DFT results

AlI on Al/Co-terminated CoAl(110) by rev-vdW-DF2 → closest Al(ads)–Co(surf) contact 2.35 angstrom, nearest-neighbour distance from adsorbate Al to surface Al 2.76 angstrom, Al–I bond distance in the adsorbate 2.48 angstrom